V<sub>2</sub>HfTa<sub>2</sub>C<sub>5</sub> (Immm, #71), -0.8% isotropic strain within the (010) plane; r²SCAN; unit cell dimension a: 3.081 Å; b: 4.424 Å; length of lattice vector c: 15.32 Å; ρ: 11.17 g/cm3; mean nearest-neighbour (NN) spacing: 2.133 Å; minimum first-shell distance around Ta: 2.155 Å
BaHf<sub>2</sub>O<sub>5</sub> (C2/m, #12), under uniaxial strain of +0.75% in the [010] direction; GGA-PBEsol; unit cell dimension a: 18.09 Å; b: 4.110 Å; length of lattice vector c: 9.713 Å; ρ: 8.112 g/cm3; mean nearest-neighbour (NN) spacing: 2.084 Å; minimum first-shell distance around Hf: 1.921 Å